formula  space group  case  functional  remark  density of states within about 0.4 eV of the Fermi level [states/eV per atom]
Sc4FeRh3  No. 139  neutral Sc_Rh (site 2 of 2), 32-atom cell  HISS  doubtful: the average over energy may be far from the value at the Fermi level itself, and can even change the other way  0.301
Pd5SnSi  No. 123  Ge_Si, 1 in 4  r²SCAN-L  -  0.213
Sn5Te6  No. 12  Sb_Sn (site 1 of 3), 1 in 15  HSE06  -  0.424
BaZn2Ga6  No. 123  -  SOGGA  doubtful  0.350
B2 IrAl  Pm-3m  Au substituting for Ir, 1 in 16  r²SCAN-L  -  0.374
CaMg2LaAg4  No. 166  -  PBEsol+D3(BJ)  -  0.571
Na4TcO5  No. 79  neutral V_Na, 30-atom cell  PBEsol  -  0.460
TiNi3Si8  No. 12  -  OFR2  -  0.386
δ-WN  -  B_N, 1 in 18  HSE06  doubtful: the cells may differ in a second way, such as a distortion that only some of them made, so their differences needn't come from the stated change  0.370
MgIn5O8  No. 216  -  HSE06  -  0.069
Y2Ru3PtSi4  P-4m2  -  PBEsol  -  0.446
MgPtPdAu  No. 47  Cd_Mg, 1 in 8  SOGGA11  -  0.598
Ti2ZnAl  No. 123  -  HISS  -  0.635
Ti6N  No. 162  C_N, 1 in 4  PBEsol  -  0.984
IrNi2InB  P2/m  C substituting for B, 1 in 6  HSE06  -  0.340
La6Ir2CoAu  No. 146  -  AM05  -  0.803